| Formula | Symmetry | Functional | Calculated least direct gap by G0W0 with spin-orbit coupling [eV] | Calculated excess of the least direct gap over the band gap by G0W0 with spin-orbit coupling [eV] |
|---|---|---|---|---|
| ordered Mg₀.₈Hg₀.₂S | Cmc2₁ | G0W0 from r2SCAN (with r2SCAN's spin-orbit coupling added) | 3.95 | 0.01 |
| ZnBeTe₂ | I4̄2d | G0W0 from r2SCAN (with r2SCAN's spin-orbit coupling added) | 2.95 | 0.06 |
| Li₂Pb₂S₃ | P3̄m1 | G0W0 from r2SCAN (with r2SCAN's spin-orbit coupling added) | 1.72 | 0.17 |
| Pb₃TiO₅ | P2₁ | G0W0 from r2SCAN (with r2SCAN's spin-orbit coupling added) | 3.99 | 0.24 |
| pyrochlore Bi₂Sn₂O₇ | - | G0W0 from r2SCAN (with r2SCAN's spin-orbit coupling added) | 3.92 | 0.31 |
| Cs₂Ag₂ZrTe₄ | C222 | G0W0 from r2SCAN (with r2SCAN's spin-orbit coupling added) | 2.73 | 0.36 |
| orthorhombic ZnSiN₂ | Pna2₁ | G0W0 from r2SCAN (with r2SCAN's spin-orbit coupling added) | 5.55 | 0.32 |
| rock-salt GaN | Fm-3m | G0W0 from r2SCAN (with r2SCAN's spin-orbit coupling added) | 4.16 | 2.22 |
| B20 RuSi | - | G0W0 from r2SCAN (with r2SCAN's spin-orbit coupling added) | 0.48 | 0.11 |
| wolframite-type InTaO₄ | - | G0W0 from r2SCAN (with r2SCAN's spin-orbit coupling added) | 5.89 | 0.20 |
| ordered BeSiAs₀.₅P₁.₅ | C2 | G0W0 from r2SCAN (with r2SCAN's spin-orbit coupling added) | 2.02 | 0.11 |
| Ge4SiSe6 | Cc | G0W0 from r2SCAN (with r2SCAN's spin-orbit coupling added) | 1.92 | 0.14 |
| MgSnAsP | I2₁2₁2₁ | G0W0 from r2SCAN (with r2SCAN's spin-orbit coupling added) | 1.79 | 0.00 |
| Ca2PbSi3O9 | P-1 | G0W0 from r2SCAN (with r2SCAN's spin-orbit coupling added) | 6.69 | 0.00 |
| Mg2ZnO3 | Immm | G0W0 from r2SCAN (with r2SCAN's spin-orbit coupling added) | 6.45 | 0.73 |
| Li2In2SiSe6 | Cc | G0W0 from r2SCAN (with r2SCAN's spin-orbit coupling added) | 2.95 | 0.00 |
| AgZn₂AlS₄ | I4̄2m | G0W0 from r2SCAN (with r2SCAN's spin-orbit coupling added) | 3.39 | 0.00 |
| Ba₂Hf₇O₁₆ | R3̄ | G0W0 from r2SCAN (with r2SCAN's spin-orbit coupling added) | 6.37 | 0.26 |
| anti-K2NiF4-type Ca₄Bi₂O | - | G0W0 from r2SCAN (with r2SCAN's spin-orbit coupling added) | 1.78 | 0.29 |
| Nb₂MoO₈ | P1 | G0W0 from r2SCAN (with r2SCAN's spin-orbit coupling added) | 4.14 | 0.52 |
| triclinic NbS₃ | - | G0W0 from r2SCAN (with r2SCAN's spin-orbit coupling added) | 1.37 | 0.26 |
| Ga3AlN4 | Pmn21 | G0W0 from r2SCAN (with r2SCAN's spin-orbit coupling added) | 4.19 | 0.00 |
| ordered Mg₀.₅Zn₀.₅S | P4̄m2 | G0W0 from r2SCAN (with r2SCAN's spin-orbit coupling added) | 4.46 | 0.00 |
| AgHg₂BS₄ | Pmn2₁ | G0W0 from r2SCAN (with r2SCAN's spin-orbit coupling added) | 1.63 | 0.00 |